First-principles data

crystal, symmetry, case, functional, result
CdCl2-type cadmium bromide, R3̄m, "atomically thin sheet, 3-layer-thick film", r²SCAN+D3(BJ), mean distance to the closest neighbouring atom 2.788 Å; geometric thickness (center to center of the outermost atoms) 15.83 Å; average layer spacing d_avg 6.341 Å
Tc₂P₃, C2/m, "(100)-oriented surface, 5.1 Å thick", DFT (r2SCAN), mean distance to the closest neighbouring atom 2.345 Å; distance between the top and bottom atomic planes of the slab 3.561 Å; shortest interatomic contact 2.290 Å